With PBEsol, we obtain for C15 Laves phase BaPd2 an arithmetic mean of the Voigt and Reuss shear moduli of 31.66 GPa, a Young's modulus E in the Hill approximation of 85.04 GPa, a C11 of 118.7 GPa, a C12 of 75.96 GPa, a C44 of 41.25 GPa and a ν (Hill average) of 0.343.
Calculations on NaSb2Te4Tl [No. 12] with PET-OMAD-S (machine-learned potential) yield an arithmetic mean of the Voigt and Reuss shear moduli of 17.08 GPa, a Young's modulus E in the Hill approximation of 43.46 GPa, a ν (Hill average) of 0.272, a polycrystalline longitudinal elastic wave velocity v_l of 2.914 km s⁻¹, a polycrystalline transverse sound velocity of 1.630 km s⁻¹ and a Θ_D (elastic) of 170.7 K.
With r²SCAN, we obtain for ordered InSb0.5As0.5 [No. 115] an arithmetic mean of the Voigt and Reuss shear moduli of 24.21 GPa, a Young's modulus E in the Hill approximation of 62.41 GPa, a C11 of 86.20 GPa, a C12 of 24.08 GPa, a C13 of 38.41 GPa and a C33 of 69.80 GPa.
Calculations on ordered MgS0.6Se0.4 [No. 160] with MACE-MPA-0 (machine-learned potential) yield an arithmetic mean of the Voigt and Reuss shear moduli of 16.84 GPa, a Young's modulus E in the Hill approximation of 45.49 GPa, a ν (Hill average) of 0.351, a polycrystalline longitudinal elastic wave velocity v_l of 5.396 km s⁻¹, a polycrystalline transverse sound velocity of 2.588 km s⁻¹ and a Θ_D (elastic) of 297.1 K.
Calculations on ordered HgSe0.5Te0.5 [No. 115] with Stillinger-Weber (force field) yield an arithmetic mean of the Voigt and Reuss shear moduli of 16.10 GPa, a Young's modulus E in the Hill approximation of 43.29 GPa, a C11 of 69.29 GPa, a C12 of 31.11 GPa, a C13 of 38.62 GPa and a C33 of 62.66 GPa.
Calculations on ordered Si0.5Ge0.5 [No. 8] with GFN1-xTB (tight binding) yield an arithmetic mean of the Voigt and Reuss shear moduli of 39.14 GPa and a Young's modulus E in the Hill approximation of 100.5 GPa.
With MACE-MPA-0 (machine-learned potential), we obtain for H4PtRb2 [No. 139] an arithmetic mean of the Voigt and Reuss shear moduli of 7.76 GPa, a Young's modulus E in the Hill approximation of 20.61 GPa, a C11 of 27.72 GPa, a C12 of 14.29 GPa, a C13 of 15.42 GPa and a C33 of 34.89 GPa.
With PBEsol, we obtain for AlCuHf [No. 216] (remark: doubtful) an arithmetic mean of the Voigt and Reuss shear moduli of 67.62 GPa, a Young's modulus E in the Hill approximation of 174.7 GPa, a C11 of 236.5 GPa, a C12 of 91.39 GPa, a C44 of 64.51 GPa and a ν (Hill average) of 0.292.